DFT results

compound  symmetry  method  effective mass of electrons [m_0]
silver gallium selenide  P-4m2  r²SCAN+rVV10  0.09
Li6AsS5I  Cc  r²SCAN  0.35
Mg3Se2S  Cc  r²SCAN+rVV10  0.24
Rb4CuAuAs2  C2/m  r²SCAN+rVV10  0.44
RbInS2  I4/mcm  r²SCAN+rVV10  0.32
SrCaMnS3  Cmcm  r²SCAN  0.71
NiGa2VO6  C2/c  r²SCAN+U  6.30
Sr2ZnTe3  Pnma  r²SCAN+rVV10  0.37
KAgCl4  C2/c  r²SCAN+rVV10  8.50
Fr4HgSb2  R-3m  r²SCAN+rVV10  0.24
C10H18CaO5  P-1  r²SCAN+rVV10  13.00
RbBa2Cr2F11  I4/mmm  r²SCAN+U  5.20
Ca4N2Se  Cmcm  r²SCAN  0.50
HgCdRe2O8  C2/m  r²SCAN+rVV10  3.20
GdTa4O12  Pm  r²SCAN  5.60
CdAlBr4  P-1  r²SCAN+rVV10  0.66
barium germanate  P212121  r²SCAN  0.44
Cs2TiTe3  Cmcm  r²SCAN+rVV10  0.78
Y2WO6  P2/c  r²SCAN  5.70
Rb3K4NaCl8  R-3m  r²SCAN+rVV10  0.45
C7H9NOS  P21/c  r²SCAN+rVV10  3.20
Cs2TbHoS4  P-3m1  r²SCAN+rVV10  0.49
SrLaTa2O3N3  P1  r²SCAN  0.62
ZnBeS2  Cm  r²SCAN  0.42
uranyl divanadate  P21/c  r²SCAN  3.00
Ba2LuTaO6  Fm-3m  r²SCAN  0.66
PbPtNpO6  P-31c  r²SCAN  11.00
ZrAuIn  F-43m  r²SCAN  0.41
SmMo2SbO9  C2/c  r²SCAN  2.90
LiPr2OsO6  P21/c  r²SCAN  3.10
Na4Mg(SCN)6  P-31c  r²SCAN  3.80
RbBiGeS4  P21/c  r²SCAN+rVV10  0.61